* adsorbate-free cubic-phase TaN(100) with structural distortion, surface Ta atom (bonded to 3 N, and to 2 O of the adsorbate; 0.2 Å above the adsorbate-free surface's top heavy atom) beside reacted O3 (split into 3 × O (on Ta)), adsorption density 0.65 nm⁻²: r2SCAN ΔSCF on r2SCAN+rVV10 geometries (remark: its lab check passed, but had no case like this; the thin slab distorts; the surface is metastable, as it has a lower form; the slab is probably too thin, so it may be 0.4 eV off; other products may be lower) core-level Ta 4f7/2 binding-energy shift (relative to the substrate's own line) 0.59 eV, initial-state part of the Ta 4f7/2 shift (relative to the substrate's own line) 0.27 eV, final-state (screening) part of the Ta 4f7/2 shift (relative to the substrate's own line) 0.32 eV